Computed values

Q: What does r2SCAN+U give for CeB2O4Cl (space group No. 2)?
A: The electron density of states mass is 29 m_e, the effective density of conduction states at 300 K is 3.9e+21 per cm³, the distance to the next conduction band of its spin is 0.00 eV, the distance to the conduction bottom of the other spin is 0.85 eV, the hole density of states mass is 17 m_e and the effective density of valence states at 300 K is 1.7e+21 per cm³.